DFT results

Zr4GaSb (space group P4/mcc) was studied in r2SCAN, where its V$_{zz}$ at the Zr nucleus equals 3.47 ×10²¹ V/m², its quadrupole asymmetry parameter for zirconium equals 0.46, its modulus of the zirconium nuclear quadrupole coupling e²Qq/h equals 14.8 MHz, its highest Zr NQR frequency equals 4.27 MHz, its V$_{zz}$ at the Ga nucleus equals 7.19 ×10²¹ V/m² and its quadrupole asymmetry parameter for gallium equals 0.00.

NiMg$_{30}$SrO$_{32}$ (space group P4/mmm) was studied in r²SCAN+U, where its modulus of the nickel nuclear quadrupole coupling e²Qq/h equals 6.56 MHz and its highest Ni NQR frequency equals 3.28 MHz.

GaCa$_2$GeP (space group P2$_1$/m) was studied in r²SCAN+rVV10, where its modulus of the germanium nuclear quadrupole coupling e²Qq/h equals 13.5 MHz, its highest Ge NQR frequency equals 2.25 MHz, its V$_{zz}$ at the P nucleus equals 4.96 ×10²¹ V/m² and its quadrupole asymmetry parameter for phosphorus equals 0.86.

AgSrTeF (space group P4/nmm) was studied in r2SCAN, where its band gap E$_g$ neglecting spin-orbit coupling (r2SCAN) equals 1.86 eV.

GaRuNiSc (space group F$\bar{4}$3m) was studied in r2SCAN, where its unscreened Drude plasma energy equals 2.86 eV, its lowest bulk plasmon energy equals 15.38 eV, its fraction of incident sunlight absorbed by an opaque specimen equals 45 %, its daylight transmission at 10 nm thickness equals 31 % and its average interband ε₂ between 800 and 2500 nm equals 46.

CuLa$_2$FrS$_4$ (space group Cmcm) was studied in r²SCAN+rVV10, where its mean Fr Bader volume equals 38.3 Å^3, its mean La Bader volume equals 21.5 Å^3, its mean Cu Bader volume equals 14.3 Å^3 and its mean S Bader volume equals 30.7 Å^3.

NbAmCu$_2$Ra$_2$O$_8$ (space group P4/mmm) was studied in r²SCAN+U, where its V$_{zz}$ at the Ra nucleus equals 8.00 ×10²¹ V/m², its quadrupole asymmetry parameter for radium equals 0.01, its V$_{zz}$ at the Cu nucleus equals -8.31 ×10²¹ V/m², its quadrupole asymmetry parameter for copper equals 0.02, its modulus of the copper nuclear quadrupole coupling e²Qq/h equals 44.2 MHz and its highest Cu NQR frequency equals 22.1 MHz.

Sc4AsTeSe2 (space group P2/m) was studied in r2SCAN, where its imaginary part of the interband dielectric function at 3 eV equals 6.0 and its imaginary part of the interband dielectric function at 5 eV equals 8.7.

C$_5$H$_4$BF$_3$N$_2$O$_3$ (space group Pca2$_1$) was studied in r²SCAN+rVV10, where its ΔH$_f$ equals -0.8 eV per atom.

Ta$_3$Ti$_4$Al$_3$Ca$_{10}$Si$_{10}$O$_{50}$ (space group P$\bar{1}$) was studied in r2SCAN, where its Al 3p electron count per atom (filled states) equals 0.7, its DOS-weighted average of E − E$_{VBM}$ over occupied Al 3p states equals -3.90 eV, its Ti 3d electron count per atom (filled states) equals 1.9, its DOS-weighted average of E − E$_{VBM}$ over occupied Ti 3d states equals -3.14 eV, its Ta 5d electron count per atom (filled states) equals 2.3 and its DOS-weighted average of E − E$_{VBM}$ over occupied Ta 5d states equals -3.82 eV.

Mn2Pt9Ag (space group P4/mmm) was studied in r2SCAN, where its log-log slope of magnetic moment versus volume equals 0.47 and its hydrostatic bulk modulus equals 223 GPa.

Tl3Sc2InSe6 (space group C2/m) was studied in r²SCAN+rVV10, where its distance to the convex hull equals 27 meV atom⁻¹, its atomisation energy per atom equals 4.03 eV per atom, its mass per unit volume equals 6.84 g/cm^3 and its formation enthalpy with spin-orbit coupling equals -1.130 eV per atom.